With HSE06-D3(BJ)//r²SCAN+rVV10 with a ωB97M-V cluster correction, we obtain for the etch step (*N)2(*NH)Hf(NH2) + HF(g) → (*N)2(*NH)HfF + NH3(g) (HF replacing NH2; Hf in place of the reacting Si atom; the site also has a dative bond to *NH) on β-phase Si<sub>3</sub>N<sub>4</sub> (0001) surface functionalized with NH<sub>2</sub> at 6.0 groups/nm² and NH at 6.0 groups/nm² (in-plane cell area of 1.50 nm²) (remark: not checked against measurements) a reaction energy (from the separated reactants to the separated products) of -1.33 eV, a reaction energy (from the separated reactants to the adsorbed products, before desorption) of -1.78 eV and a desorption energy of the gaseous product of 0.45 eV. Calculations on the reaction Si-C + H2S → Si-SH + H-C of one molecule with one Si-C bond in SiCO glass without hydrogen (carbon content 9 at.%, represented by Si<sub>42</sub>C<sub>10</sub>O<sub>64</sub>) (for cleavage of one typical Si–C bond of length 1.88 Å, Si center bound to 2 O and 2 C, departing C bound to 4 Si, angles at C of 87°, 109° and 139° to the bond) with r²SCAN on r²SCAN+rVV10 geometries (remark: the same calculation in r2SCAN+rVV10 missed its lab check on reaction energies; the glass is a bond-switching model) yield a reaction energy (from the free gas and the empty glass, negative if favourable) of 1.57 eV. With optB88-vdW//rev-vdW-DF2, we obtain for the fragmentation of surface-bound Mo(NH<sub>3</sub>)(PF<sub>3</sub>)<sub>4</sub> into surface-bound Mo(PF<sub>3</sub>)<sub>4</sub> and NH<sub>3</sub> on the (001) face of beta-Mo<sub>2</sub>N terminated by molybdenum and nitrogen (remark: this method puts whole depositions too far uphill; the program warned about an electronic state) a reaction energy (each species adsorbed separately) of -1.49 eV. Calculations on ZrHI<sub>3</sub>_ads + H_ads → ZrI<sub>3</sub>_ads + H<sub>2</sub>_ads on the Al-terminated D023-ZrAl<sub>3</sub>(110) surface with r²SCAN+rVV10//rev-vdW-DF2 (remark: this method puts whole depositions too far uphill) yield a reaction energy (each species adsorbed separately) of 1.10 eV.